Calculated properties

La2Pt3Ga4Al (P-4m2), Ba-for-La substitution, sublattice concentration 1/8 by r2SCAN+SOC (remark: doubtful: it includes the strain energy of another functional's geometry) → ΔE_sub 1.28 eV
Fe6CoPtNi4 (Cm), neutral Fe vacancy defect (site 6 of 6), 36 atoms per supercell, pure elements as reference by r2SCAN+rVV10 (remark: doubtful: it includes the strain energy of another functional's geometry) → defect formation enthalpy ΔHf 1.83 eV
L11 PtCu (R-3m), Sn-for-Pt substitution, 12.5% Sn substitution by DFT (r2SCAN) → average DOS within approximately ±0.4 eV of the Fermi level 0.360 states/eV per atom
YMn2Ge2 (I4/mmm), neutral Y-on-Mn antisite, 25-atom cell, from the pure elements by DFT-PBEsol → defect formation enthalpy ΔHf 1.64 eV